Calculated properties

Compound & Space group & Case & Method & Remark & Result \\
\hline
Ca₂Os₂Ge₂C & C2/m, #12 & - & r2SCAN+SOC & - & D(E) averaged from about 0.2 eV below to about 0.2 eV above EF 0.332 states/eV per atom \\
Zr2Ru3In & P4/mmm & on the lattice of Ta2Ru3In & DFT-PBEsol & - & D(E) averaged from about 0.2 eV below to about 0.2 eV above EF 0.358 states/eV per atom; unscreened plasma energy averaged over polarisation directions 4.852 eV; ħω_p,ab 4.890 eV; ħω_p,c 4.775 eV; ρ0λ averaged over transport directions 14.19 10⁻¹⁶ Ω m²; resistivity–mean free path product in the basal plane 14.55 10⁻¹⁶ Ω m² \\
HfSn₃Zr₄C₂ & Fmmm, #69 & - & DFT (LDA) & - & D(E) averaged from about 0.2 eV below to about 0.2 eV above EF 0.795 states/eV per atom \\
V₂Zn₂C & R-3m, #166 & - & DFT (r2SCAN) & - & D(E) averaged from about 0.2 eV below to about 0.2 eV above EF 0.552 states/eV per atom; unscreened plasma energy averaged over polarisation directions 2.834 eV; ħω_p,ab 2.818 eV; ħω_p,c 2.866 eV; ρ0λ averaged over transport directions 17.15 10⁻¹⁶ Ω m²; resistivity–mean free path product in the basal plane 17.18 10⁻¹⁶ Ω m² \\
VMn₂ & C2/m, #12 & fixed VMo₂ cell & r2SCAN+rVV10 & doubtful & D(E) averaged from about 0.2 eV below to about 0.2 eV above EF 0.634 states/eV per atom; spin polarization near EF -30.91 %; maximum local spin moment 3.576 Bohr magnetons \\
Cu₄Al & C2/m, #12 & - & DFT (r2SCAN) & - & D(E) averaged from about 0.2 eV below to about 0.2 eV above EF 0.282 states/eV per atom; unscreened plasma energy averaged over polarisation directions 8.637 eV; ρ0λ averaged over transport directions 7.374 10⁻¹⁶ Ω m² \\
Hf₄PdAl & I422, #97 & - & rVV10 & - & D(E) averaged from about 0.2 eV below to about 0.2 eV above EF 1.065 states/eV per atom \\
ZrNi₄Cu & F-43m, #216 & - & HSE12+SOC & - & D(E) averaged from about 0.2 eV below to about 0.2 eV above EF 0.359 states/eV per atom \\
TaMoAs2 & Imm2 & - & hybrid DFT (HSE06) & - & D(E) averaged from about 0.2 eV below to about 0.2 eV above EF 0.265 states/eV per atom; mean Fermi speed 5.877 10⁵ m/s \\
MgMn₄Sn & F-43m, #216 & - & DFT (LDA) & - & D(E) averaged from about 0.2 eV below to about 0.2 eV above EF 1.279 states/eV per atom \\
Ta₂WNbP₄ & P-6m2, #187 & - & hybrid DFT (HSE06) & - & D(E) averaged from about 0.2 eV below to about 0.2 eV above EF 0.258 states/eV per atom \\
MoFe₂InN & P4/mmm, #123 & - & r2SCAN+rVV10 & - & D(E) averaged from about 0.2 eV below to about 0.2 eV above EF 0.517 states/eV per atom; spin polarization near EF -84.40 %; maximum local spin moment 2.384 Bohr magnetons \\